Calculated properties

Task: estimate the PBEsol+DMFT result for Sn substituting for Ti in TiAu2 (I4/mmm) (20% Sn).
Answer: largest local d moment surviving at long times in the paramagnet 0.390 μ_B and largest instantaneous d-shell moment m_inst 1.684 μ_B

Task: estimate the PBEsol+DMFT result for lacunar spinel V4AlS8 (F-43m) (remark: doubtful: the result may owe much to the strain of another method's geometry).
Answer: largest local d moment surviving at long times in the paramagnet 0.680 μ_B and largest instantaneous d-shell moment m_inst 1.924 μ_B

Q: What does PBEsol+DMFT give for monoclinic TiV3C2As2 (Cm)?
A: The largest local d moment surviving at long times in the paramagnet is 0.158 μ_B, the largest instantaneous d-shell moment m_inst is 1.792 μ_B and the effective mass enhancement is 1.192.

Q: What does PBEsol+DMFT give for Sr2RhAuN (P4/mmm)?
A: The largest local d moment surviving at long times in the paramagnet is 0.019 μ_B, the largest instantaneous d-shell moment m_inst is 1.140 μ_B and the effective mass enhancement is 1.045.

Task: estimate the PBEsol+DMFT result for L12 FePt3 (Pm-3m) (remark: not the ground state).
Answer: largest local d moment surviving at long times in the paramagnet 2.893 μ_B and largest instantaneous d-shell moment m_inst 3.039 μ_B

Q: What does PBEsol+DMFT give for a neutral tungsten vacancy defect in tetragonal WFeIr6 (P4/mmm) (32-site supercell)?
A: The largest local d moment surviving at long times in the paramagnet is 1.958 μ_B and the largest instantaneous d-shell moment m_inst is 2.477 μ_B.

Task: estimate the PBEsol+DMFT result for hexagonal Y2Co12P7 (P-6).
Answer: largest local d moment surviving at long times in the paramagnet 0.449 μ_B and largest instantaneous d-shell moment m_inst 1.473 μ_B

Task: estimate the PBEsol+DMFT result for the (10-10) hexagonal VGaO3 surface (P6_3/mmc) (5.5 Å slab).
Answer: largest local d moment surviving at long times in the paramagnet 1.927 μ_B and largest instantaneous d-shell moment m_inst 2.118 μ_B

Task: estimate the PBEsol+DMFT result for gallium on the chromium site in cubic CrCu3Se4 (P-43m) (substitution level 1/4).
Answer: largest local d moment surviving at long times in the paramagnet 1.307 μ_B and largest instantaneous d-shell moment m_inst 2.330 μ_B

Task: estimate the PBEsol+DMFT result for As substituting for Se (site 4 of 5) in Mo3VS3Se5 (P3m1) (1 in 15).
Answer: largest local d moment surviving at long times in the paramagnet 0.543 μ_B and largest instantaneous d-shell moment m_inst 1.832 μ_B

Q: What does PBEsol+DMFT give for the (11-20) hexagonal IrCo surface (P-6m2) (4.0 Å slab)?
A: The largest local d moment surviving at long times in the paramagnet is 1.464 μ_B, the largest instantaneous d-shell moment m_inst is 1.855 μ_B and the effective mass enhancement is 3.187.

Q: What does PBEsol+DMFT give for cubic Cu2CdO4 (Fd-3m) (remark: doubtful: the run may have ended in a false, metastable or unconverged electronic or spin state)?
A: The largest local d moment surviving at long times in the paramagnet is 0.685 μ_B, the largest instantaneous d-shell moment m_inst is 1.088 μ_B and the effective mass enhancement is 2.289.

Q: What does PBEsol+DMFT give for tetragonal Pd2PtAl (P4/mmm)?
A: The largest local d moment surviving at long times in the paramagnet is 0.046 μ_B, the largest instantaneous d-shell moment m_inst is 0.734 μ_B and the effective mass enhancement is 1.044.

Q: What does PBEsol+DMFT give for the (111) L12 CoPt3 surface (8.8 Å slab)?
A: The largest local d moment surviving at long times in the paramagnet is 1.862 μ_B and the largest instantaneous d-shell moment m_inst is 2.012 μ_B.

Q: What does PBEsol+DMFT give for orthorhombic Ni2VS4 (Imma)?
A: The largest local d moment surviving at long times in the paramagnet is 0.747 μ_B and the largest instantaneous d-shell moment m_inst is 1.936 μ_B.

Task: estimate the PBEsol+DMFT result for tetragonal V2Pt9Ga (P4/mmm).
Answer: largest local d moment surviving at long times in the paramagnet 1.084 μ_B and largest instantaneous d-shell moment m_inst 2.081 μ_B

Q: What does PBEsol+DMFT give for monoclinic Li2CoSnS4 (Pc)?
A: The largest local d moment surviving at long times in the paramagnet is 2.781 μ_B and the largest instantaneous d-shell moment m_inst is 2.830 μ_B.

Task: estimate the PBEsol+DMFT result for HfMn4Al (F-43m).
Answer: largest local d moment surviving at long times in the paramagnet 0.794 μ_B and largest instantaneous d-shell moment m_inst 2.167 μ_B

Task: estimate the PBEsol+DMFT result for rhombohedral MgSc2MnO6 (R-3).
Answer: largest local d moment surviving at long times in the paramagnet 2.943 μ_B and largest instantaneous d-shell moment m_inst 3.144 μ_B

Q: What does PBEsol+DMFT give for trigonal RhCo3Pt2 (P-3m1)?
A: The largest local d moment surviving at long times in the paramagnet is 1.452 μ_B, the largest instantaneous d-shell moment m_inst is 1.836 μ_B and the effective mass enhancement is 3.120.

Q: What does PBEsol+DMFT give for rhombohedral Hf2Ti2Cr3N7 (R3m)?
A: The largest local d moment surviving at long times in the paramagnet is 2.180 μ_B and the largest instantaneous d-shell moment m_inst is 2.616 μ_B.

Q: What does PBEsol+DMFT give for vanadium on the titanium site in tetragonal PbTiO3 (P4mm) (25% V substitution)?
A: The largest local d moment surviving at long times in the paramagnet is 0.989 μ_B and the largest instantaneous d-shell moment m_inst is 1.592 μ_B.

Task: estimate the PBEsol+DMFT result for copper on the titanium site in pseudobrookite MgTi2O5 (8.33% Cu substitution).
Answer: largest local d moment surviving at long times in the paramagnet 0.483 μ_B and largest instantaneous d-shell moment m_inst 1.005 μ_B

Q: What does PBEsol+DMFT give for tetragonal Nb2CrCo (P4/mmm)?
A: The largest local d moment surviving at long times in the paramagnet is 0.495 μ_B, the largest instantaneous d-shell moment m_inst is 1.844 μ_B and the effective mass enhancement is 1.492.

Task: estimate the PBEsol+DMFT result for the (110) surface of Ta5Rh (P4/mmm) (4.6 Å film).
Answer: largest local d moment surviving at long times in the paramagnet 0.061 μ_B, largest instantaneous d-shell moment m_inst 1.264 μ_B and effective mass enhancement 1.013

Task: estimate the PBEsol+DMFT result for Ga substituting for Si in Mn5Si3 (P63/mcm) (1 in 12).
Answer: largest local d moment surviving at long times in the paramagnet 2.826 μ_B and largest instantaneous d-shell moment m_inst 3.175 μ_B

Task: estimate the PBEsol+DMFT result for tetragonal CaCo2Si2N (I4/mmm).
Answer: largest local d moment surviving at long times in the paramagnet 0.134 μ_B, largest instantaneous d-shell moment m_inst 1.339 μ_B and effective mass enhancement 1.272

Q: What does PBEsol+DMFT give for tetragonal IrNi8 (I4/mmm)?
A: The largest local d moment surviving at long times in the paramagnet is 0.290 μ_B and the largest instantaneous d-shell moment m_inst is 1.051 μ_B.

Q: What does PBEsol+DMFT give for trigonal Zr3NbGa2C2 (P3m1)?
A: The largest local d moment surviving at long times in the paramagnet is 0.089 μ_B and the largest instantaneous d-shell moment m_inst is 1.695 μ_B.

Task: estimate the PBEsol+DMFT result for zinc on the indium site in tetragonal InCuFe2Se4 (I-42m) (substitution level 1/4).
Answer: largest local d moment surviving at long times in the paramagnet 3.849 μ_B and largest instantaneous d-shell moment m_inst 3.886 μ_B

Q: What does PBEsol+DMFT give for rhodium on the copper site in auricupride (AuCu3) (16.7% Rh substitution)?
A: The largest local d moment surviving at long times in the paramagnet is 0.096 μ_B and the largest instantaneous d-shell moment m_inst is 1.133 μ_B.

Q: What does PBEsol+DMFT give for the (010) orthorhombic HfCo6Ga5 surface (Cmmm) (6.1 Å slab)?
A: The largest local d moment surviving at long times in the paramagnet is 0.627 μ_B, the largest instantaneous d-shell moment m_inst is 1.528 μ_B and the effective mass enhancement is 2.048.